Computed values

formula  space group  system  functional  remark  result
AlBiTaNbO8  P2  -  WC  -  average volume per atom 12 Å^3/atom
Ni1 Zr3  Cmcm  Zn-on-Ni substitution (ZnNi), 1 out of 6  HSE06 hybrid DFT  doubtful: it includes the strain energy of another functional's geometry  ΔE_sub 0.8 eV
antimony telluroiodide  C2/m  neutral Sb interstitial (Sb_i), 36-atom supercell, referenced to the pure elements  MS2  doubtful: it includes the strain energy of another functional's geometry  formation energy E_f 1.7 eV
α-CuI2O6  -  -  r2SCAN meta-GGA  -  lattice parameter a 5.598 Å; unit-cell parameter b 5.124 Å; cell length c 9.277 Å